bulk BP (F-43m) in which Mg substitutes for 6.25% of the B (N_Mg = 2.7×10²¹ cm⁻³), periodically repeated neutral dopants, lattice constants fixed at the undoped r2SCAN values; r2SCAN meta-GGA (remark: the same calculation in HSE06 missed its lab check); rigid-band optical mass change on switching on spin-orbit coupling (undoped host at the same hole concentration): 1 %